Relaxed structures from a DFT study of the reaction PH2C(CH3)3(g) → PHC(CH3)3* + H* (dissociative adsorption) at facing atoms of two dimer rows (bare Si and bare Si) on clean Si(001)-2×1

They can include metastable forms and reference structures, such as a clean host or a free molecule. Learned potentials proposed many of the starting structures, and made any amorphous part.

A slab (C4H43PSi112), relaxed in r2SCAN+rVV10 with the first 64 atoms held:
160
Lattice="15.3748 0 0 0 15.3748 0 0 0 27.5" pbc="T T F"
H 1.922 0.789 6
H 5.766 0.789 6
H 9.609 0.789 6
H 13.453 0.789 6
H 1.922 3.055 6
H 5.766 3.055 6
H 9.609 3.055 6
H 13.453 3.055 6
H 1.922 4.633 6
H 5.766 4.633 6
H 9.609 4.633 6
H 13.453 4.633 6
H 1.922 6.899 6
H 5.766 6.899 6
H 9.609 6.899 6
H 13.453 6.899 6
H 1.922 8.476 6
H 5.766 8.476 6
H 9.609 8.476 6
H 13.453 8.476 6
H 1.922 10.742 6
H 5.766 10.742 6
H 9.609 10.742 6
H 13.453 10.742 6
H 1.922 12.32 6
H 5.766 12.32 6
H 9.609 12.32 6
H 13.453 12.32 6
H 1.922 14.586 6
H 5.766 14.586 6
H 9.609 14.586 6
H 13.453 14.586 6
Si 1.922 1.922 6.968
Si 5.766 1.922 6.968
Si 9.609 1.922 6.968
Si 13.453 1.922 6.968
Si 1.922 5.766 6.968
Si 5.766 5.766 6.968
Si 9.609 5.766 6.968
Si 13.453 5.766 6.968
Si 1.922 9.609 6.968
Si 5.766 9.609 6.968
Si 9.609 9.609 6.968
Si 13.453 9.609 6.968
Si 1.922 13.453 6.968
Si 5.766 13.453 6.968
Si 9.609 13.453 6.968
Si 13.453 13.453 6.968
Si 0 1.922 8.327
Si 3.844 1.922 8.327
Si 7.687 1.922 8.327
Si 11.531 1.922 8.327
Si 0 5.766 8.327
Si 3.844 5.766 8.327
Si 7.687 5.766 8.327
Si 11.531 5.766 8.327
Si 0 9.609 8.327
Si 3.844 9.609 8.327
Si 7.687 9.609 8.327
Si 11.531 9.609 8.327
Si 0 13.453 8.327
Si 3.844 13.453 8.327
Si 7.687 13.453 8.327
Si 11.531 13.453 8.327
Si 3.867 0.001 9.692
Si 7.632 0 9.681
Si 3.894 3.844 9.684
Si 7.652 3.845 9.685
Si 11.562 3.844 9.69
Si 15.342 3.843 9.686
Si 3.883 7.685 9.682
Si 7.647 7.683 9.684
Si 11.57 7.688 9.674
Si 15.335 7.689 9.682
Si 3.893 11.533 9.679
Si 7.668 11.533 9.687
Si 11.582 11.534 9.684
Si 15.34 11.533 9.688
Si 11.555 15.371 9.682
Si 15.322 15.372 9.679
Si 1.894 0 10.949
Si 1.932 3.838 10.943
Si 1.919 7.687 10.941
Si 9.614 7.678 10.932
Si 1.933 11.538 10.939
Si 9.591 15.368 10.938
Si 9.605 3.853 10.96
Si 9.633 11.53 10.954
Si 5.75 0.008 11.148
Si 5.774 3.845 11.147
Si 13.454 3.848 11.138
Si 5.762 7.677 11.142
Si 13.451 7.697 11.13
Si 5.78 11.535 11.131
Si 13.439 15.363 11.134
Si 13.461 11.529 11.151
Si 9.683 9.596 12.243
Si 1.928 1.921 12.28
Si 9.555 1.914 12.256
Si 1.981 5.763 12.264
Si 9.605 5.774 12.287
Si 1.981 9.614 12.258
Si 1.927 13.453 12.278
Si 9.609 13.456 12.284
Si 13.479 1.915 12.528
Si 13.414 5.779 12.537
Si 5.736 9.611 12.526
Si 5.773 13.454 12.544
Si 5.789 1.926 12.562
Si 5.756 5.763 12.566
Si 13.399 9.604 12.558
Si 13.455 13.453 12.564
Si 11.442 1.913 13.748
Si 7.806 9.583 13.684
Si 0.113 1.804 13.822
Si 7.817 1.908 13.821
Si 3.757 2.028 13.804
Si 7.803 5.698 13.789
Si 0.088 5.765 13.759
Si 3.729 5.752 13.825
Si 11.412 5.924 13.837
Si 0.087 9.623 13.756
Si 3.728 9.628 13.818
Si 11.383 9.558 13.847
Si 11.428 13.349 13.828
Si 3.753 13.352 13.804
Si 0.112 13.567 13.823
Si 7.787 13.567 13.817
Si 2.87 0.004 14.538
Si 1.075 3.801 14.535
Si 10.488 3.897 14.503
Si 1.149 7.696 14.522
Si 1.086 11.578 14.537
Si 8.719 11.557 14.521
Si 10.455 15.337 14.547
Si 8.584 7.672 14.841
Si 8.246 0.035 15.242
Si 8.287 3.817 15.156
Si 3.28 3.869 15.236
Si 3.344 7.693 15.17
Si 3.295 11.507 15.238
Si 10.924 11.48 15.188
Si 0.645 -0.001 15.274
Si 10.953 7.726 15.333
H 6.097 8.585 16.421
H 6.502 5.328 16.832
P 7.395 8.131 16.751
H 7.959 9.284 17.337
H 5.155 6.341 17.396
H 8.865 5.74 17.717
C 6.115 5.901 17.678
C 7.112 6.96 18.152
H 5.938 5.195 18.494
C 8.451 6.33 18.537
H 9.188 7.081 18.83
H 5.588 8.256 19.031
C 6.523 7.766 19.313
H 8.292 5.659 19.385
H 7.219 8.522 19.68
H 6.304 7.081 20.135

A slab (C4H43PSi112), relaxed in r2SCAN+rVV10 with the first 64 atoms held:
160
Lattice="15.3748 0 0 0 15.3748 0 0 0 27.5" pbc="T T F"
H 1.922 0.789 6
H 5.766 0.789 6
H 9.609 0.789 6
H 13.453 0.789 6
H 1.922 3.055 6
H 5.766 3.055 6
H 9.609 3.055 6
H 13.453 3.055 6
H 1.922 4.633 6
H 5.766 4.633 6
H 9.609 4.633 6
H 13.453 4.633 6
H 1.922 6.899 6
H 5.766 6.899 6
H 9.609 6.899 6
H 13.453 6.899 6
H 1.922 8.476 6
H 5.766 8.476 6
H 9.609 8.476 6
H 13.453 8.476 6
H 1.922 10.742 6
H 5.766 10.742 6
H 9.609 10.742 6
H 13.453 10.742 6
H 1.922 12.32 6
H 5.766 12.32 6
H 9.609 12.32 6
H 13.453 12.32 6
H 1.922 14.586 6
H 5.766 14.586 6
H 9.609 14.586 6
H 13.453 14.586 6
Si 1.922 1.922 6.968
Si 5.766 1.922 6.968
Si 9.609 1.922 6.968
Si 13.453 1.922 6.968
Si 1.922 5.766 6.968
Si 5.766 5.766 6.968
Si 9.609 5.766 6.968
Si 13.453 5.766 6.968
Si 1.922 9.609 6.968
Si 5.766 9.609 6.968
Si 9.609 9.609 6.968
Si 13.453 9.609 6.968
Si 1.922 13.453 6.968
Si 5.766 13.453 6.968
Si 9.609 13.453 6.968
Si 13.453 13.453 6.968
Si 0 1.922 8.327
Si 3.844 1.922 8.327
Si 7.687 1.922 8.327
Si 11.531 1.922 8.327
Si 0 5.766 8.327
Si 3.844 5.766 8.327
Si 7.687 5.766 8.327
Si 11.531 5.766 8.327
Si 0 9.609 8.327
Si 3.844 9.609 8.327
Si 7.687 9.609 8.327
Si 11.531 9.609 8.327
Si 0 13.453 8.327
Si 3.844 13.453 8.327
Si 7.687 13.453 8.327
Si 11.531 13.453 8.327
Si 3.869 0.001 9.689
Si 7.63 0.001 9.682
Si 3.901 3.843 9.68
Si 7.659 3.844 9.682
Si 11.569 3.846 9.693
Si 15.345 3.846 9.691
Si 3.866 7.685 9.687
Si 7.645 7.683 9.685
Si 11.569 7.687 9.675
Si 15.317 7.689 9.681
Si 3.901 11.534 9.675
Si 7.676 11.534 9.685
Si 11.591 11.533 9.686
Si 15.346 11.53 9.693
Si 11.552 15.371 9.679
Si 15.319 15.372 9.678
Si 1.896 -0.001 10.941
Si 1.946 3.843 10.939
Si 1.895 7.687 10.942
Si 9.613 7.677 10.933
Si 1.949 11.531 10.937
Si 9.589 15.37 10.937
Si 9.61 3.853 10.961
Si 9.641 11.534 10.953
Si 5.746 0.009 11.149
Si 5.782 3.837 11.138
Si 13.458 3.858 11.149
Si 5.751 7.677 11.136
Si 13.438 7.697 11.141
Si 5.788 11.544 11.122
Si 13.432 15.363 11.128
Si 13.467 11.52 11.162
Si 9.69 9.599 12.238
Si 1.924 1.922 12.267
Si 9.55 1.914 12.256
Si 1.916 5.764 12.269
Si 9.604 5.773 12.29
Si 1.92 9.612 12.267
Si 1.925 13.451 12.266
Si 9.606 13.459 12.284
Si 13.473 1.913 12.521
Si 5.747 9.617 12.509
Si 5.768 13.453 12.547
Si 5.784 1.927 12.566
Si 5.767 5.758 12.55
Si 13.431 5.783 12.56
Si 13.419 9.599 12.582
Si 13.45 13.456 12.558
Si 11.438 1.917 13.747
Si 7.812 9.594 13.673
Si 0.108 1.809 13.802
Si 7.813 1.907 13.824
Si 3.744 2.031 13.798
Si 3.739 5.649 13.798
Si 7.799 5.693 13.792
Si 0.095 5.876 13.8
Si 11.414 5.926 13.839
Si 0.098 9.504 13.8
Si 11.386 9.559 13.845
Si 3.741 9.723 13.798
Si 3.742 13.346 13.801
Si 11.426 13.354 13.828
Si 0.11 13.557 13.803
Si 7.784 13.576 13.818
Si 2.859 0.002 14.534
Si 0.976 3.846 14.534
Si 10.485 3.902 14.506
Si 2.866 7.685 14.523
Si 0.992 11.527 14.54
Si 8.72 11.567 14.518
Si 10.447 15.342 14.547
Si 8.575 7.68 14.826
Si 8.281 3.816 15.164
Si 0.648 7.69 15.245
Si 10.922 11.482 15.186
Si 8.237 0.039 15.256
Si 3.202 3.84 15.259
Si 10.938 7.728 15.33
Si 3.224 11.533 15.266
Si 0.635 15.371 15.262
H 6.167 8.798 16.399
H 6.259 5.493 16.614
P 7.395 8.186 16.732
H 4.975 6.582 17.184
H 8.054 9.247 17.387
C 5.882 6.045 17.478
H 8.601 5.639 17.647
C 6.939 6.988 18.061
H 5.603 5.31 18.237
C 8.197 6.224 18.475
H 8.978 6.893 18.843
H 5.496 8.378 18.939
C 6.362 7.783 19.235
H 7.937 5.53 19.278
H 7.107 8.446 19.679
H 6.035 7.079 20.005

A slab (C4H43PSi112), relaxed in r2SCAN+rVV10 with the first 64 atoms held:
160
Lattice="15.3748 0 0 0 15.3748 0 0 0 27.5" pbc="T T F"
H 1.922 0.789 6
H 5.766 0.789 6
H 9.609 0.789 6
H 13.453 0.789 6
H 1.922 3.055 6
H 5.766 3.055 6
H 9.609 3.055 6
H 13.453 3.055 6
H 1.922 4.633 6
H 5.766 4.633 6
H 9.609 4.633 6
H 13.453 4.633 6
H 1.922 6.899 6
H 5.766 6.899 6
H 9.609 6.899 6
H 13.453 6.899 6
H 1.922 8.476 6
H 5.766 8.476 6
H 9.609 8.476 6
H 13.453 8.476 6
H 1.922 10.742 6
H 5.766 10.742 6
H 9.609 10.742 6
H 13.453 10.742 6
H 1.922 12.32 6
H 5.766 12.32 6
H 9.609 12.32 6
H 13.453 12.32 6
H 1.922 14.586 6
H 5.766 14.586 6
H 9.609 14.586 6
H 13.453 14.586 6
Si 1.922 1.922 6.968
Si 5.766 1.922 6.968
Si 9.609 1.922 6.968
Si 13.453 1.922 6.968
Si 1.922 5.766 6.968
Si 5.766 5.766 6.968
Si 9.609 5.766 6.968
Si 13.453 5.766 6.968
Si 1.922 9.609 6.968
Si 5.766 9.609 6.968
Si 9.609 9.609 6.968
Si 13.453 9.609 6.968
Si 1.922 13.453 6.968
Si 5.766 13.453 6.968
Si 9.609 13.453 6.968
Si 13.453 13.453 6.968
Si 0 1.922 8.327
Si 3.844 1.922 8.327
Si 7.687 1.922 8.327
Si 11.531 1.922 8.327
Si 0 5.766 8.327
Si 3.844 5.766 8.327
Si 7.687 5.766 8.327
Si 11.531 5.766 8.327
Si 0 9.609 8.327
Si 3.844 9.609 8.327
Si 7.687 9.609 8.327
Si 11.531 9.609 8.327
Si 0 13.453 8.327
Si 3.844 13.453 8.327
Si 7.687 13.453 8.327
Si 11.531 13.453 8.327
Si 3.862 0 9.685
Si 7.625 0 9.682
Si 11.551 0 9.686
Si 15.316 0 9.684
Si 3.903 3.844 9.684
Si 7.669 3.844 9.686
Si 11.597 3.844 9.683
Si 15.357 3.842 9.683
Si 3.857 7.687 9.684
Si 7.621 7.687 9.679
Si 11.549 7.687 9.686
Si 15.309 7.687 9.679
Si 3.903 11.531 9.684
Si 7.669 11.531 9.686
Si 11.597 11.53 9.683
Si 15.357 11.533 9.683
Si 1.897 0 10.945
Si 9.58 0 10.939
Si 1.945 3.845 10.943
Si 9.641 3.844 10.94
Si 1.886 7.687 10.937
Si 9.576 7.687 10.936
Si 1.945 11.531 10.943
Si 9.641 11.531 10.94
Si 5.739 0 11.142
Si 13.43 0 11.143
Si 5.791 3.843 11.143
Si 13.484 3.846 11.142
Si 5.738 7.687 11.138
Si 13.427 7.687 11.142
Si 5.791 11.531 11.143
Si 13.484 11.528 11.142
Si 1.927 1.922 12.269
Si 9.614 1.921 12.267
Si 1.917 5.764 12.258
Si 9.609 5.768 12.267
Si 1.917 9.611 12.257
Si 9.609 9.607 12.266
Si 1.928 13.453 12.271
Si 9.615 13.453 12.268
Si 13.463 1.924 12.55
Si 5.756 5.767 12.548
Si 5.756 9.607 12.548
Si 13.463 13.451 12.549
Si 5.767 1.92 12.552
Si 13.467 5.768 12.552
Si 13.466 9.607 12.552
Si 5.767 13.454 12.551
Si 0.116 1.821 13.806
Si 7.798 1.812 13.803
Si 3.742 2.029 13.808
Si 11.434 2.031 13.8
Si 3.706 5.689 13.762
Si 11.431 5.662 13.798
Si 0.119 5.888 13.811
Si 7.788 5.871 13.798
Si 0.118 9.486 13.811
Si 7.788 9.502 13.798
Si 3.705 9.686 13.76
Si 11.43 9.713 13.798
Si 3.743 13.346 13.81
Si 11.434 13.344 13.801
Si 0.115 13.553 13.806
Si 7.798 13.56 13.803
Si 2.851 0 14.542
Si 10.557 0 14.537
Si 8.682 3.844 14.53
Si 0.999 3.858 14.527
Si 10.547 7.688 14.542
Si 0.998 11.516 14.527
Si 8.683 11.529 14.53
Si 3.005 7.688 14.818
Si 3.227 3.869 15.23
Si 3.225 11.505 15.23
Si 0.627 0 15.259
Si 8.331 -0.002 15.26
Si 10.906 3.848 15.256
Si 0.618 7.687 15.313
Si 8.314 7.686 15.26
Si 10.907 11.527 15.258
H 5.147 6.622 16.775
P 4.234 7.696 16.765
H 5.107 8.802 16.791
H 1.807 6.394 17.833
H 1.782 8.927 17.855
H 3.218 5.498 18.422
C 3.465 7.672 18.445
H 3.176 9.84 18.463
C 2.62 6.401 18.562
C 2.595 8.923 18.585
H 5.236 6.795 19.377
H 5.218 8.568 19.393
C 4.597 7.674 19.475
H 2.179 6.367 19.561
H 2.152 8.929 19.583
H 4.159 7.661 20.476

A slab (C4H43PSi112), relaxed in r2SCAN+rVV10 with the first 64 atoms held:
160
Lattice="15.3748 0 0 0 15.3748 0 0 0 27.5" pbc="T T F"
H 1.922 0.789 6
H 5.766 0.789 6
H 9.609 0.789 6
H 13.453 0.789 6
H 1.922 3.055 6
H 5.766 3.055 6
H 9.609 3.055 6
H 13.453 3.055 6
H 1.922 4.633 6
H 5.766 4.633 6
H 9.609 4.633 6
H 13.453 4.633 6
H 1.922 6.899 6
H 5.766 6.899 6
H 9.609 6.899 6
H 13.453 6.899 6
H 1.922 8.476 6
H 5.766 8.476 6
H 9.609 8.476 6
H 13.453 8.476 6
H 1.922 10.742 6
H 5.766 10.742 6
H 9.609 10.742 6
H 13.453 10.742 6
H 1.922 12.32 6
H 5.766 12.32 6
H 9.609 12.32 6
H 13.453 12.32 6
H 1.922 14.586 6
H 5.766 14.586 6
H 9.609 14.586 6
H 13.453 14.586 6
Si 1.922 1.922 6.968
Si 5.766 1.922 6.968
Si 9.609 1.922 6.968
Si 13.453 1.922 6.968
Si 1.922 5.766 6.968
Si 5.766 5.766 6.968
Si 9.609 5.766 6.968
Si 13.453 5.766 6.968
Si 1.922 9.609 6.968
Si 5.766 9.609 6.968
Si 9.609 9.609 6.968
Si 13.453 9.609 6.968
Si 1.922 13.453 6.968
Si 5.766 13.453 6.968
Si 9.609 13.453 6.968
Si 13.453 13.453 6.968
Si 0 1.922 8.327
Si 3.844 1.922 8.327
Si 7.687 1.922 8.327
Si 11.531 1.922 8.327
Si 0 5.766 8.327
Si 3.844 5.766 8.327
Si 7.687 5.766 8.327
Si 11.531 5.766 8.327
Si 0 9.609 8.327
Si 3.844 9.609 8.327
Si 7.687 9.609 8.327
Si 11.531 9.609 8.327
Si 0 13.453 8.327
Si 3.844 13.453 8.327
Si 7.687 13.453 8.327
Si 11.531 13.453 8.327
Si 3.907 -0.001 9.679
Si 7.671 -0.001 9.681
Si 11.595 -0.001 9.68
Si 15.357 0 9.685
Si 3.86 3.844 9.686
Si 7.631 3.845 9.686
Si 11.545 3.843 9.688
Si 15.306 3.845 9.686
Si 3.909 7.687 9.68
Si 7.674 7.687 9.684
Si 11.595 7.686 9.68
Si 15.355 7.687 9.686
Si 3.861 11.531 9.685
Si 7.631 11.53 9.684
Si 11.551 11.534 9.683
Si 15.307 11.531 9.684
Si 1.954 0.001 10.937
Si 1.888 3.846 10.942
Si 1.953 7.687 10.936
Si 9.643 7.683 10.939
Si 1.889 11.531 10.94
Si 9.588 11.53 10.944
Si 9.639 15.372 10.935
Si 9.583 3.851 10.955
Si 5.793 -0.001 11.134
Si 13.48 -0.001 11.142
Si 5.739 3.846 11.139
Si 13.419 3.848 11.149
Si 5.793 7.685 11.137
Si 13.478 7.689 11.143
Si 5.74 11.529 11.137
Si 13.421 11.529 11.147
Si 1.922 1.922 12.266
Si 9.613 1.915 12.26
Si 1.918 5.77 12.27
Si 9.603 5.77 12.281
Si 1.919 9.607 12.265
Si 9.621 9.608 12.254
Si 1.922 13.455 12.266
Si 9.61 13.455 12.266
Si 5.764 1.92 12.539
Si 5.775 9.607 12.542
Si 5.766 13.452 12.542
Si 13.448 1.919 12.551
Si 5.769 5.766 12.55
Si 13.43 5.773 12.56
Si 13.432 9.606 12.557
Si 13.446 13.455 12.555
Si 7.828 9.681 13.745
Si 3.741 1.818 13.797
Si 11.419 1.808 13.801
Si 0.105 2.024 13.802
Si 7.79 2.008 13.784
Si 0.095 5.661 13.801
Si 7.805 5.684 13.786
Si 3.741 5.878 13.801
Si 11.406 5.906 13.83
Si 3.744 9.509 13.79
Si 11.406 9.478 13.821
Si 0.097 9.715 13.797
Si 7.788 13.339 13.797
Si 0.105 13.35 13.802
Si 3.742 13.567 13.798
Si 11.416 13.561 13.81
Si 1.003 0 14.536
Si 2.857 3.848 14.532
Si 10.554 3.854 14.506
Si 0.974 7.689 14.541
Si 2.858 11.537 14.527
Si 10.535 11.519 14.516
Si 8.67 15.362 14.538
Si 8.51 7.682 14.831
Si 8.337 3.834 15.193
Si 0.636 11.53 15.25
Si 8.311 11.507 15.212
Si 3.229 0.005 15.263
Si 10.891 0 15.267
Si 0.633 3.844 15.252
Si 3.208 7.699 15.253
Si 10.893 7.695 15.351
H 6.023 8.511 16.417
H 6.466 5.238 16.795
P 7.321 8.065 16.757
H 5.095 6.237 17.334
H 7.858 9.215 17.371
C 6.051 5.8 17.635
H 8.807 5.682 17.727
C 7.025 6.869 18.135
H 5.864 5.09 18.445
C 8.364 6.255 18.544
H 9.081 7.014 18.864
H 5.463 8.132 18.995
C 6.4 7.655 19.291
H 8.198 5.571 19.38
H 7.077 8.419 19.678
H 6.177 6.959 20.104

A slab (C4H43PSi112), relaxed in r2SCAN+rVV10 with the first 64 atoms held:
160
Lattice="15.3748 0 0 0 15.3748 0 0 0 27.5" pbc="T T F"
H 1.922 0.789 6
H 5.766 0.789 6
H 9.609 0.789 6
H 13.453 0.789 6
H 1.922 3.055 6
H 5.766 3.055 6
H 9.609 3.055 6
H 13.453 3.055 6
H 1.922 4.633 6
H 5.766 4.633 6
H 9.609 4.633 6
H 13.453 4.633 6
H 1.922 6.899 6
H 5.766 6.899 6
H 9.609 6.899 6
H 13.453 6.899 6
H 1.922 8.476 6
H 5.766 8.476 6
H 9.609 8.476 6
H 13.453 8.476 6
H 1.922 10.742 6
H 5.766 10.742 6
H 9.609 10.742 6
H 13.453 10.742 6
H 1.922 12.32 6
H 5.766 12.32 6
H 9.609 12.32 6
H 13.453 12.32 6
H 1.922 14.586 6
H 5.766 14.586 6
H 9.609 14.586 6
H 13.453 14.586 6
Si 1.922 1.922 6.968
Si 5.766 1.922 6.968
Si 9.609 1.922 6.968
Si 13.453 1.922 6.968
Si 1.922 5.766 6.968
Si 5.766 5.766 6.968
Si 9.609 5.766 6.968
Si 13.453 5.766 6.968
Si 1.922 9.609 6.968
Si 5.766 9.609 6.968
Si 9.609 9.609 6.968
Si 13.453 9.609 6.968
Si 1.922 13.453 6.968
Si 5.766 13.453 6.968
Si 9.609 13.453 6.968
Si 13.453 13.453 6.968
Si 0 1.922 8.327
Si 3.844 1.922 8.327
Si 7.687 1.922 8.327
Si 11.531 1.922 8.327
Si 0 5.766 8.327
Si 3.844 5.766 8.327
Si 7.687 5.766 8.327
Si 11.531 5.766 8.327
Si 0 9.609 8.327
Si 3.844 9.609 8.327
Si 7.687 9.609 8.327
Si 11.531 9.609 8.327
Si 0 13.453 8.327
Si 3.844 13.453 8.327
Si 7.687 13.453 8.327
Si 11.531 13.453 8.327
Si 3.877 -0.001 9.693
Si 7.65 0 9.691
Si 11.573 -0.001 9.673
Si 15.329 0 9.675
Si 3.889 3.844 9.674
Si 7.65 3.845 9.678
Si 11.565 3.844 9.695
Si 15.334 3.845 9.695
Si 3.878 7.687 9.692
Si 7.652 7.687 9.692
Si 11.575 7.686 9.672
Si 15.327 7.687 9.676
Si 3.89 11.531 9.673
Si 7.652 11.53 9.676
Si 11.573 11.534 9.69
Si 15.337 11.531 9.695
Si 1.903 0 10.943
Si 9.624 -0.001 10.937
Si 1.937 3.846 10.937
Si 1.903 7.686 10.94
Si 9.628 7.682 10.937
Si 1.941 11.53 10.939
Si 9.606 11.533 10.942
Si 9.597 3.852 10.955
Si 13.451 -0.001 11.126
Si 5.767 3.844 11.124
Si 13.45 7.688 11.128
Si 5.768 11.53 11.121
Si 13.447 3.85 11.163
Si 5.762 7.685 11.154
Si 13.452 11.528 11.162
Si 5.763 15.373 11.153
Si 9.626 9.61 12.247
Si 1.92 1.925 12.266
Si 9.611 1.918 12.262
Si 1.915 5.765 12.27
Si 9.601 5.771 12.281
Si 1.919 9.608 12.268
Si 1.922 13.45 12.269
Si 9.611 13.456 12.266
Si 5.761 1.933 12.543
Si 13.447 1.907 12.548
Si 5.766 5.751 12.55
Si 5.772 9.621 12.542
Si 5.764 13.438 12.545
Si 13.43 5.787 12.56
Si 13.436 9.593 12.557
Si 13.447 13.467 12.552
Si 7.831 9.694 13.733
Si 0.102 1.81 13.799
Si 11.42 1.808 13.799
Si 3.736 2.034 13.799
Si 7.789 2.019 13.787
Si 3.738 5.648 13.8
Si 7.801 5.681 13.785
Si 0.094 5.879 13.802
Si 11.405 5.912 13.829
Si 0.099 9.496 13.801
Si 11.407 9.473 13.816
Si 3.743 9.719 13.797
Si 3.74 13.336 13.803
Si 7.789 13.338 13.797
Si 0.103 13.562 13.802
Si 11.42 13.567 13.807
Si 0.972 3.845 14.533
Si 10.561 3.857 14.507
Si 2.86 7.684 14.524
Si 0.978 11.528 14.537
Si 10.549 11.521 14.51
Si 2.865 15.372 14.529
Si 8.664 15.367 14.537
Si 8.495 7.691 14.817
Si 8.343 3.84 15.2
Si 8.326 11.508 15.208
Si 0.644 0 15.255
Si 10.885 0.003 15.263
Si 3.198 3.841 15.264
Si 0.642 7.687 15.261
Si 10.875 7.697 15.347
Si 3.206 11.525 15.265
H 6.047 8.681 16.356
H 6.224 5.369 16.597
P 7.286 8.114 16.725
H 4.904 6.435 17.121
C 5.814 5.923 17.444
H 7.882 9.197 17.401
H 8.538 5.589 17.67
C 6.834 6.897 18.039
H 5.531 5.192 18.206
C 8.104 6.17 18.485
H 8.859 6.864 18.862
H 5.327 8.237 18.883
C 6.212 7.68 19.198
H 7.849 5.476 19.289
H 6.922 8.378 19.645
H 5.903 6.972 19.971

A slab (C4H45PSi112), relaxed in r2SCAN+rVV10 with the first 64 atoms held:
162
Lattice="15.3748 0 0 0 15.3748 0 0 0 27.5" pbc="T T F"
H 1.922 0.789 6
H 5.766 0.789 6
H 9.609 0.789 6
H 13.453 0.789 6
H 1.922 3.055 6
H 5.766 3.055 6
H 9.609 3.055 6
H 13.453 3.055 6
H 1.922 4.633 6
H 5.766 4.633 6
H 9.609 4.633 6
H 13.453 4.633 6
H 1.922 6.899 6
H 5.766 6.899 6
H 9.609 6.899 6
H 13.453 6.899 6
H 1.922 8.476 6
H 5.766 8.476 6
H 9.609 8.476 6
H 13.453 8.476 6
H 1.922 10.742 6
H 5.766 10.742 6
H 9.609 10.742 6
H 13.453 10.742 6
H 1.922 12.32 6
H 5.766 12.32 6
H 9.609 12.32 6
H 13.453 12.32 6
H 1.922 14.586 6
H 5.766 14.586 6
H 9.609 14.586 6
H 13.453 14.586 6
Si 1.922 1.922 6.968
Si 5.766 1.922 6.968
Si 9.609 1.922 6.968
Si 13.453 1.922 6.968
Si 1.922 5.766 6.968
Si 5.766 5.766 6.968
Si 9.609 5.766 6.968
Si 13.453 5.766 6.968
Si 1.922 9.609 6.968
Si 5.766 9.609 6.968
Si 9.609 9.609 6.968
Si 13.453 9.609 6.968
Si 1.922 13.453 6.968
Si 5.766 13.453 6.968
Si 9.609 13.453 6.968
Si 13.453 13.453 6.968
Si 0 1.922 8.327
Si 3.844 1.922 8.327
Si 7.687 1.922 8.327
Si 11.531 1.922 8.327
Si 0 5.766 8.327
Si 3.844 5.766 8.327
Si 7.687 5.766 8.327
Si 11.531 5.766 8.327
Si 0 9.609 8.327
Si 3.844 9.609 8.327
Si 7.687 9.609 8.327
Si 11.531 9.609 8.327
Si 0 13.453 8.327
Si 3.844 13.453 8.327
Si 7.687 13.453 8.327
Si 11.531 13.453 8.327
Si 3.861 0.001 9.686
Si 7.626 0.001 9.68
Si 11.545 0 9.687
Si 15.308 0.001 9.677
Si 3.897 3.842 9.686
Si 7.67 3.842 9.686
Si 11.584 3.844 9.687
Si 15.354 3.841 9.684
Si 3.872 7.688 9.678
Si 7.632 7.688 9.677
Si 11.558 7.687 9.679
Si 15.317 7.689 9.677
Si 3.896 11.531 9.689
Si 7.67 11.532 9.688
Si 11.586 11.531 9.687
Si 15.361 11.53 9.689
Si 1.886 0.001 10.932
Si 9.576 0 10.944
Si 1.902 7.69 10.923
Si 9.59 7.686 10.928
Si 1.94 3.842 10.951
Si 9.631 3.849 10.958
Si 1.946 11.517 10.967
Si 9.631 11.526 10.957
Si 5.743 0.003 11.141
Si 13.425 0.001 11.141
Si 5.791 3.84 11.136
Si 13.477 3.842 11.137
Si 5.752 7.688 11.135
Si 13.437 7.687 11.136
Si 5.789 11.536 11.139
Si 13.479 11.533 11.138
Si 1.943 5.777 12.245
Si 1.918 1.914 12.272
Si 9.611 1.919 12.277
Si 9.639 5.779 12.265
Si 1.96 9.584 12.28
Si 9.644 9.595 12.262
Si 1.914 13.46 12.265
Si 9.61 13.456 12.278
Si 5.754 5.762 12.534
Si 13.441 5.763 12.541
Si 5.758 9.614 12.542
Si 13.443 9.611 12.542
Si 13.458 13.455 12.548
Si 5.775 1.921 12.555
Si 13.46 1.922 12.552
Si 5.778 13.46 12.55
Si 0.107 1.801 13.818
Si 7.8 1.805 13.822
Si 3.744 2.024 13.802
Si 11.434 2.024 13.805
Si 3.717 5.724 13.761
Si 11.415 5.714 13.795
Si 0.114 5.812 13.757
Si 7.792 5.808 13.765
Si 0.109 9.554 13.771
Si 7.8 9.568 13.762
Si 3.741 9.652 13.811
Si 11.417 9.662 13.796
Si 3.741 13.383 13.783
Si 11.434 13.355 13.805
Si 0.105 13.58 13.809
Si 7.799 13.573 13.824
Si 2.839 0.015 14.55
Si 10.553 0.002 14.55
Si 1.037 3.813 14.525
Si 8.727 3.817 14.539
Si 1.018 11.564 14.518
Si 8.728 11.562 14.537
Si 0.817 7.68 15.029
Si 3.237 7.673 15.007
Si 8.485 7.687 15.016
Si 10.886 7.688 14.976
Si 3.249 3.872 15.199
Si 10.941 3.863 15.228
Si 3.227 11.543 15.175
Si 10.942 11.515 15.226
Si 0.613 0 15.291
Si 8.329 0.002 15.285
H 0.226 7.665 16.398
H 7.929 7.688 16.397
H 11.396 7.688 16.379
P 4.468 7.207 16.849
H 5.001 10.127 16.969
H 3.565 6.219 17.327
H 2.508 9.556 17.363
H 6.237 9.268 17.907
C 5.208 9.635 17.923
C 4.219 8.5 18.197
C 2.792 9.031 18.278
H 2.076 8.224 18.448
H 5.127 10.394 18.706
H 2.706 9.744 19.105
H 5.6 7.384 19.47
C 4.593 7.804 19.51
H 3.895 6.999 19.749
H 4.563 8.531 20.326
